Ca₃La₃Ni₄ (Amm2) / r²SCAN / interband part of Im ε(ω) at a photon energy of 0.5 eV 73 / interband part of Im ε(ω) at a photon energy of 0.75 eV 49 / interband part of Im ε(ω) at a photon energy of 1 eV 39 / interband part of Im ε(ω) at a photon energy of 1.25 eV 31 / interband part of Im ε(ω) at a photon energy of 1.5 eV 25 / interband part of Im ε(ω) at a photon energy of 2 eV 19
CaPtZn (Pnma) / r²SCAN / interband part of Im ε(ω) at a photon energy of 0.5 eV 27 / interband part of Im ε(ω) at a photon energy of 0.75 eV 38 / interband part of Im ε(ω) at a photon energy of 1 eV 29 / interband part of Im ε(ω) at a photon energy of 1.25 eV 18 / interband part of Im ε(ω) at a photon energy of 1.5 eV 17 / interband part of Im ε(ω) at a photon energy of 2 eV 19